Calculated properties

[r2SCAN meta-GGA] rhodium silicide in P213, B20 structure, in tension along [110], other stresses relaxed: bond length d of the most stretched Rh–Rh pair at a tensile strain of 13.8% = 3.437 Å